Computed values

Task: estimate the ωB97M-V//ωB97X-D3(BJ) result for the gas-phase reaction InClBr⁻ → InCl + Br⁻ (remark: not checked against measurements).
Answer: ΔE of dissociation at 0 K 1.40 eV

Task: estimate the r²SCAN+rVV10 result for polar orthorhombic (Pca21) ZrO2 with Ce on 12.5% of the cation sites ((111) film at -2% biaxial strain, one quasi-random Zr28Ce4O64 cell, single domain, axis 1 the long one and 3 along the polarization as counted from fluorite) (remark: not checked against measurements).
Answer: e33 piezoelectric coefficient -2.42 C m⁻², e31 piezoelectric coefficient -1.06 C m⁻², e32 piezoelectric coefficient -2.00 C m⁻², e15 piezoelectric coefficient -0.05 C m⁻² and e24 piezoelectric coefficient 0.84 C m⁻²

Q: What does r²SCAN+SOC + Boltzmann transport with a constant mean free path give for LiRhSn$_{4}$ (I4/mcm) (after r2SCAN structural relaxation) (remark: the same calculation in r2SCAN missed its lab check; a component's sign depends on the scattering that is assumed; may not be converged; so anisotropic that a polycrystal's value can lie far from the mean)?
A: The initial slope dρ_H/dB of the ordinary Hall resistivity for B ∥ a at 295 K (negative if electron-like) is -4.54 ×10⁻¹⁰ m³/C, the low-field ordinary R$_{H}$ (295 K, H ∥ c) is 5.36 ×10⁻¹⁰ m³/C and the direction-averaged initial slope dρ_H/dB of the ordinary Hall resistivity at 295 K (negative if electron-like) is -1.24 ×10⁻¹⁰ m³/C.

Q: What does r²SCAN+rVV10 give for Pca2₁ HfO$_{2}$ with Sc on 3.12% and Ta on 3.12% of the cation sites (0 GPa, Hf$_{30}$ScTaO$_{64}$ quasirandom supercell, single configuration)?
A: The mean Bader charge on Sc atoms is 2.14 e, the mean Bader charge on Hf atoms is 2.73 e, the mean Bader charge on Ta atoms is 3.04 e and the mean Bader charge on O atoms is -1.36 e.

Q: What does r²SCAN+rVV10 give for SiH$_{3}$(NiPr$_{2}$) on bare alpha-Al$_{2}$O$_{3}$(0001) (not dissociated, surface concentration 0.73E14 cm-2) (remark: at best metastable, as a reacted form is lower in r2SCAN+rVV10)?
A: The sum of the net atomic Bader charges over the adsorbate is 0.00 e and the VL shift upon adsorption is -0.57 eV.

Q: What does r²SCAN+rVV10 give for the clean W(110) surface after uptake of 10.6 O atoms/nm² (lateral cell area of 0.85 nm²) (remark: this method missed its lab check on level shifts)?
A: The work function is 5.68 eV and the Δφ vs. the unmodified surface is 0.75 eV.

Q: What does RPBE on rescaled rev-vdW-DF2 geometries give for nitrogen substituted for one titanium atom lying 1.3 Å beneath the aluminum-terminated (110) surface of gamma TiAl (orientation in four-atom-cell notation, N does not stay on the site upon relaxation) (remark: the same calculation in rev-vdW-DF2 missed its lab check on pure metals)?
A: The formation energy of substitutional N at the Ti site relative to NH$_{3}$(g) − 3/2 H$_{2}$(g) and Ti(s) is 1.16 eV and the E$_{segr}$ from a like site at 4.2 Å depth to this site (negative if exothermic) is 0.27 eV.

Task: estimate the RPBE ΔSCF on r²SCAN+rVV10 geometries result for a surface Ru atom (bonded to 6 Al and 4 Ru, and to C and Si of the adsorbate; 0.3 Å above the adsorbate-free surface's top heavy atom) beside reacted SiMe3F (split into C2H6FSi (on Ru) and CH3 (on Ru)) on clean (110) surface of RuAl (1.00 nm⁻² coverage) (remark: its lab check passed, but had no case like this; its calibration, in a metal, may not carry over; other products may be lower).
Answer: Ru 3d5/2 core-electron binding energy (CEBE) from E$_{F}$ on a scale anchored to one measured line 279.15 eV

Q: What does RPBE on r²SCAN geometries give for W-site Ru in amorphous Ru$_{46}$W$_{28}$N$_{26}$ (site-averaged) (remark: not checked against measurements; a learned potential made the glass; some hops end in hardly any well; only 2 sites gave a value; sites were chosen for an easy hop of the host's atom)?
A: The migration barrier into a neighboring W vacancy is 1.23 eV and the vacancy-hop activation energy relative to W self-diffusion (migration barrier difference minus binding energy) is -0.02 eV.

Q: What does DFT-r2SCAN give for the Σ43 (556)[1-10] symmetric tilt grain boundary in bcc Ta (remark: this method missed its lab check; a lower structure may exist; may depend on the cell's size)?
A: The grain-boundary energy γ$_{GB}$ is 1.361 J m-2 and the area-normalized excess volume is 0.23 angstrom.

Task: estimate the RPBE result for Sn at the Σ7 (321)[$\bar{1}$11] symmetric tilt grain boundary in bcc Mo (A = 0.93 nm² per solute) (remark: the same calculation in r2SCAN missed its lab check).
Answer: minimum segregation energy over all sites, relative to a substitutional site in bulk Mo (negative if bound) -0.91 eV

Q: What does LAK on r²SCAN geometries give for a Zn atom (bonded to 4 O at 1.90 to 1.98 Å) in amorphous In-Zn mixed oxide with a molar In-to-Zn ratio of 1:2 (defect-free quenched configuration #2) (remark: such values missed their lab check; a learned potential made the glass)?
A: The zinc-67 quadrupolar coupling C_Q is 18.1 MHz.

Task: estimate the r²SCAN on r²SCAN+rVV10 geometries result for an In atom (in C4H10In; bonded to 2 C, and to 2 O of the surface) of reacted InEt3 (split into C4H10In (on O) and C2H5 (on In)) on bare amorphous InGaZnO4 (coverage 0.86 per nm²) (remark: one small patch, and a learned potential made the glass; other products may be lower).
Answer: ground-state Bader charge of In 1.37 e, q$_{Bader}$(In) with the core hole (hole charge included) 1.73 e and change in adsorbate Bader electron population from the ground state to the core-hole state (overestimates electron transfer) 0.21

Q: What does DFT-r2SCAN give for a nearest-neighbor Vac$_\text{C}$–Si$_\text{C}$ pair in cubic diamond (carbon) (in the lowest-lying minimum on its diffusion path) (remark: this method missed its lab check)?
A: The ΔV$_{rel}$ (q = -2, E$_{F}$ = E$_{V}$) is 3.1 Å3 and the ΔV$_{rel}$ (q = -2, E$_{F}$ = E$_{C}$) is 1.5 Å3.

Task: estimate the BEEF-vdW + harmonic transition-state theory on rescaled rev-vdW-DF2 geometries and vibrations result for inward diffusion of H at the Cu(111) surface (the most weakly bound atom of an adsorbed layer of 15.8 H atoms/nm² (8 per cell), with the others left on the surface, from its most stable site up to 2.15 Å deep to that 2.15 to 4.3 Å deep, no tunneling) (remark: not checked against measurements; metastable, as a structure with another adatom moved lies lower; the saddle leads to a state with another adatom moved).
Answer: base-10 logarithm of the rate constant in s⁻¹ at 200 °C 10.6, base-10 logarithm of the rate constant in s⁻¹ at 300 °C 11.0 and base-10 logarithm of the rate constant in s⁻¹ at 400 °C 11.3

Task: estimate the transition-state theory on rev-vdW-DF2 result for a single Mo adatom on bare tetragonal W2N(001), of the β-Mo2N type (remark: the same calculation in r2SCAN+rVV10 missed its lab check on barriers; the adatom is metastable, as it's lower once it enters or rearranges the surface; the surface is metastable, as it has a lower form).
Answer: single-path hopping rate in the most favorable direction at 25 °C 2.3e-05 s⁻¹, single-path hopping rate in the most favorable direction at 100 °C 0.056 s⁻¹, single-path hopping rate in the most favorable direction at 250 °C 410 s⁻¹ and single-path hopping rate in the most favorable direction at 400 °C 56000 s⁻¹

Task: estimate the HSE06 on r²SCAN geometries result for an O atom (bonded to 4 In; 3.11 Å from the defect) at interstitial H (charge -1; as a hydroxyl; nearest metals In at 2.7 Å, In at 2.7 Å, In at 2.8 Å, In at 3.0 Å and In at 3.1 Å) in amorphous In2O3 (remark: such values missed their lab check; a learned potential made the glass; it may ionize in a larger cell; metals trap two of the electrons, and in HSE06 such forms are almost never as stable as charge +1).
Answer: oxygen-17 quadrupolar coupling C_Q -2.19 MHz

Task: estimate the HSE06 on r²SCAN+rVV10 geometries result for a 4-layer stack of MoS2 in AbA CaC AbA BaB stacking (sites lettered from the bottom, anions in capitals) (remark: not checked against measurements).
Answer: layer-resolved CBM weight (layer 1, numbered bottom to top) 0.00 %, layer-resolved CBM weight (layer 2, numbered bottom to top) 100 %, layer-resolved CBM weight (layer 3, numbered bottom to top) 0.00 % and layer-resolved CBM weight (layer 4, numbered bottom to top) 0.00 %

Q: What does optB88-vdW//rev-vdW-DF2 give for the reaction NO* → N* + O* on Al/Ir-terminated IrAl(110) (remark: the same calculation in rev-vdW-DF2 missed its lab check)?
A: The energy barrier for the surface reaction from the adsorbed initial state is 0.31 eV.

Task: estimate the r²SCAN-D4//ωB97X-D3(BJ) result for gaseous NiO2⁺ (doublet, cation of: nickel dioxide).
Answer: electronic energy of the sextet relative to the doublet -0.01 eV

Task: estimate the scalar-relativistic MP2 result for an isolated Mg⁰–Ta⁰ atom pair (lowest-energy state found, with respect to the isolated atoms) (remark: not checked against measurements).
Answer: potential energy of interaction with the atoms 0.6 Å apart 687.3 eV, potential energy of interaction with the atoms 0.7 Å apart 397.1 eV and potential energy of interaction with the atoms 0.8 Å apart 245.8 eV

Task: estimate the ωB97X-D3(BJ) result for the gas-phase reaction CoCp2 + SiH(NH2)3 → CoHCp + Si(NH2)3(cyclo[CHCHCHCHCH]) (second reactant: a molecular model of a hydride on nitride; surface modeled: silicon nitride) (remark: another of the model's groups binds in the highest saddle, which may lie too low).
Answer: activation entropy at 298 K and 1 bar (from separated reactants, quartet path) -186.5 J/(mol K) and zero-point contribution to the activation enthalpy (from separated reactants, quartet path) 10.7 kJ/mol

Task: estimate the ωB97M-V//ωB97X-D3(BJ) result for the gas-phase dissociative electron attachment e⁻ + In(CH2SiMe3)Cl2 → In(CH2SiMe3)Cl⁻ + Cl (remark: not checked against measurements).
Answer: 0 K thermochemical limit for the reaction 1.66 eV

Task: estimate the DFT-PBEsol result for monoclinic (P21/c) ZrO2 with Y on 6.25% of the cation sites, Sc on 6.25% of the cation sites and compensating vacancies on 3.12% of the O sites (stress-free, one quasi-random Zr28Y2Sc2O62 cell) (remark: not checked against measurements; a more distorted form of the stress-free polar phase is lower).
Answer: energy relative to the polar orthorhombic Pca2_1 phase -42.7 meV per formula unit

Q: What does DFT-r2SCAN give for Re$_\text{i}$ in silicon (μ$_{tot}$(q = 0) = 1 μB, μ$_{tot}$(q = -1) = 2 μB) (remark: the spin is unsure; this method missed its lab check)?
A: The ε(-/0) − E$_{v}$ is 0.76 eV and the E$_{c}$ − ε(-/0) is 0.01 eV.
Measurements on Si (Fd-3m) find a defect level below the conduction band of 0.07 eV (for Re, acceptor, interstitial, DLTS) and a defect level below the conduction band of 0.07 eV (for Re, acceptor, probably interstitial).

Q: What does DFT-r2SCAN give for As on N's site at the threading mixed (a+c) dislocation in gallium nitride (P6$_{3}$mc) (b = 1/3⟨11-23⟩, line direction [0001], slip plane (1$\bar{1}$00), lowest-energy core found, one defect every 10.4 Å along the line)?
A: The nearest-neighbor distance of As in bulk, q = 0 is 2.26 angstrom, the Löwdin partial charge of As in the bulk for the 0 charge state is -0.21 e and the bulk defect relaxation volume (q = 0) is 17.1 Å3.

Task: estimate the RPBE//rev-vdW-DF2 result for the reaction MoF* → Mo* + F* on Mo/Si-terminated tetragonal MoSi2(110) (remark: this method puts whole depositions too far uphill).
Answer: reaction energy at infinite separation of the adsorbed species 0.95 eV

Q: What does DFT-r2SCAN give for F at the Cu(111)/Ru(0001) coincidence interface (solute coverage 1 atom per 0.72 nm², 13:12 coincidence cell, 16.1° rotation, Ru strained -2.7% and -2.7%) (remark: not checked against measurements; an idealized interface, with no sites tried inside the Ru; the conductor would break within itself first)?
A: The impurity segregation energy at the cleaved Ru surface with respect to a substitutional site in the Cu bulk (negative values favour segregation) is -2.38 eV.

Task: estimate the ωB97M-V//PBE0-D3(BJ) in PySCF result for the gas-phase reaction HfEtCl3 → HfHCl3 + C2H4 (remark: not checked against measurements).
Answer: enthalpy change of the reaction at 298 K 136.1 kJ/mol

Q: What does DD-PBE0 on HSE06 geometries give for interstitial W in 4H-SiC (P63mc) (4H polytype, charge +3, spin 1/2, about Cs symmetry, nucleus: W with 6 C at 1.98 to 2.48 Å and 5 Si at 2.25 to 2.50 Å, part of the defect and with the most spin)?
A: The site spin magnetisation (Voronoi-cell integration) is 0.397 electrons.

Task: estimate the B2GP-PLYP-D3(BJ)//ωB97X-D3(BJ) result for the gas-phase dissociative ionization e⁻ + PhNMe2 → C8H10N (SMILES [CH2]N(C)c1ccccc1) + H⁺ + 2 e⁻ (parent molecule: N,N-dimethylaniline) (remark: this method's mean absolute error is over its lab check's limit).
Answer: 0 K thermochemical limit for the reaction 17.33 eV

Task: estimate the r²SCAN+rVV10 result for a gallium dangling bond back-bonded to three nitrogen atoms near the interface of SiO$_{2}$ on polar GaN faces (0.7 Å into the GaN from interface 1, the Ga face, (0001), of GaN against SiO2, total charge 0, reaction: among the atoms of Ga• + HF, a step that breaks N-Ga, Ga-F and O-H and forms Ga-H, Ga-F and Ga-O) (remark: one path at one site in one model; a more direct path may be much lower; more than one step, with one saddle converged; not checked against measurements).
Answer: E$_{TS}$ − E$_{IS}$ 1.77 eV and reverse barrier 0.59 eV